formula & space group & case & method & remark & heat of formation [eV per atom] & expt. \\
\hline
trigonal InScTe₂ & No. 164 & (1,1) superlattice & PET-OMat-S (machine-learned potential) & - & -0.85 & - \\
orthorhombic InAu₂Ba₂ & No. 71 & - & PET-MAD-S 1.6 (machine-learned potential) & - & -0.74 & - \\
monoclinic LaCl₂I & No. 11 & - & revTPSS & doubtful: it includes the strain energy of another functional's geometry & -2.23 & - \\
tetragonal GaAlZnV & No. 119 & (3,3) superlattice & PET-OMAD-S (machine-learned potential) & - & -0.17 & - \\
hexagonal RuHfSi & No. 187 & - & DFT (r2SCAN) & - & -0.72 & - \\
Rb2AgCuTe2 & P-6m2 & - & DFT (r2SCAN) & - & -0.71 & - \\
fluorite-type SnO₂ & - & - & MS-PBEl & - & -1.35 & SnO2 (P42/mnm): formation enthalpy = -138.2 kcal/mol \\
Ca2Al2Ga2SnGe & Cmmm & 1 + 1 superlattice & vdW-DF2 & - & -0.24 & - \\
tetragonal ZnMgC & No. 129 & (3,3) superlattice & PET-OMat-S (machine-learned potential) & - & 0.45 & - \\
MoWRhCo & Pmmm & 1 + 1 superlattice & r²SCAN+rVV10 & - & 0.01 & - \\
tetragonal NiCo₃ & No. 123 & - & hybrid DFT (HSE06) & doubtful: it includes the strain energy of another functional's geometry & -0.10 & - \\
tetragonal NbTaBa₂O₆ & No. 123 & (1,1) superlattice & rSCAN & doubtful: it includes the strain energy of another functional's geometry & -3.19 & - \\
trigonal AuAg₂ & No. 164 & - & DFT (PBEsol) & - & -0.03 & - \\
tetragonal Ga₃LiCa & No. 119 & - & hybrid DFT (HSE06) & doubtful: it includes the strain energy of another functional's geometry & -0.42 & - \\
tetragonal Ir₄W & No. 87 & - & vdW-DF-C09 & doubtful: it includes the strain energy of another functional's geometry & -0.19 & - \\
tetragonal InCuMg₂Sr & No. 107 & - & DFT (PBEsol) & - & -0.17 & - \\
tetragonal Al₄Au₃Sr₂As & No. 115 & - & hybrid DFT (HSE06) & - & -0.62 & - \\
orthorhombic Ir₂Ti₂SiGe & No. 31 & - & hybrid DFT (HSE06) & - & -1.00 & - \\
ZrGeO4 & I41/amd & - & DFT (PBEsol) & - & -2.66 & - \\
ZnGePSb & Cc & - & hybrid DFT (HSE06) & - & -0.13 & - \\
orthorhombic Pt₂Co₂Ru₂NbTa & No. 47 & (1,1) superlattice & DFT (PBEsol) & - & -0.42 & - \\
rhombohedral Mo₃V₃Si₂ & No. 148 & (2,2) superlattice & r²SCAN+SOC & - & -0.50 & - \\
hexagonal TaLiO₂ & No. 194 & - & RPA@r²SCAN & - & -2.57 & - \\
tetragonal ReB & No. 141 & - & TM & doubtful: it includes the strain energy of another functional's geometry & -0.13 & - \\